1. sublimation 1/4 Ag4(C6H14PSSe)4(s) → AgC6H14PSSe(g) (C6H14PSSe has SMILES CC(C)P(=S)([Se-])C(C)C), molecular crystal, space group P21/c, 4 formula units per primitive cell, an ordered model of a disordered crystal: PBE0-D4//rev-vdW-DF2 (remark: the same calculation in rev-vdW-DF2 missed its lab check on differences between like compounds) static energy of sublimation ΔE_sub, phonons and molecular vibrations excluded 220.1 kJ mol⁻¹, estimated sublimation enthalpy ΔH_sub at 298 K (static ΔE_sub − 2RT) 215.2 kJ mol⁻¹